Calculated properties

- GaN, Ir replacing Ga (Ir<sub>Ga</sub>), charge -1, spin 3/2, about C3v symmetry, nucleus: Ga with 4 N at 1.91 to 1.95 Å, 3.25 Å from the atom with the most spin, mean of 3 alike: PBEsol on HSE06 geometries quadrupole coupling eQVzz/h of ⁶⁹Ga -9.82 MHz, net spin on the atom (in its Voronoi cell) 0.013 electrons